Calculated properties

We ran MS1 on Mn2BiSb3 (space group Fmm2, no. 42) and found that its density of states N(E) averaged over approximately EF ± 0.2 eV is 0.528 states/eV per atom, its spin polarization near the Fermi level is -24.36 % and its largest atomic spin magnetic moment is 3.691 Bohr magnetons.
When MgY2 (space group I4/mmm, no. 139) (constrained to the MgLa2 lattice) is calculated with optB86b-vdW, the density of states N(E) averaged over approximately EF ± 0.2 eV is 1.685 states/eV per atom and the avg. Fermi velocity vF is 1.804 10⁵ m/s.
We ran GGA-PBEsol on AgBi2PSe2 (space group I-4m2, no. 119) and found that its density of states N(E) averaged over approximately EF ± 0.2 eV is 0.320 states/eV per atom.
When RhCuPt3 (space group I4mm, no. 107) is calculated with LAK, the density of states N(E) averaged over approximately EF ± 0.2 eV is 0.655 states/eV per atom.
When CoNi5Al (space group I4mm, no. 107) is calculated with OFR2, the density of states N(E) averaged over approximately EF ± 0.2 eV is 1.137 states/eV per atom, the spin polarization near the Fermi level is -65.63 % and the largest atomic spin magnetic moment is 1.784 Bohr magnetons.
We ran PBEsol+SOC on In3AlAs4 (space group Cmmm, no. 65) and found that its density of states N(E) averaged over approximately EF ± 0.2 eV is 0.536 states/eV per atom.
When W2CoNiSi2 (space group R-3m, no. 166) is calculated with vdW-DF-C09, the density of states N(E) averaged over approximately EF ± 0.2 eV is 0.738 states/eV per atom.
When RuCo3Ag (space group R3m) (at 8 GPa) is calculated with GGA-PBEsol, the density of states N(E) averaged over approximately EF ± 0.2 eV is 1.137 states/eV per atom, the spin polarization near the Fermi level is -33.58 % and the largest atomic spin magnetic moment is 1.659 Bohr magnetons.
We ran r²SCAN-L on Lu6PdIn2 (space group P-62m, no. 189) and found that its density of states N(E) averaged over approximately EF ± 0.2 eV is 1.166 states/eV per atom.
We ran r²SCAN+SOC on SrMgPd2Zn (space group I-4m2, no. 119) and found that its density of states N(E) averaged over approximately EF ± 0.2 eV is 0.347 states/eV per atom.
When Ni3AgSb2Bi (space group Cm, no. 8) is calculated with optPBE-vdW, the density of states N(E) averaged over approximately EF ± 0.2 eV is 0.446 states/eV per atom.
When PtB (space group Cmcm) (on the lattice of NiB) is calculated with r²SCAN, the density of states N(E) averaged over approximately EF ± 0.2 eV is 0.164 states/eV per atom and the avg. Fermi velocity vF is 9.317 10⁵ m/s.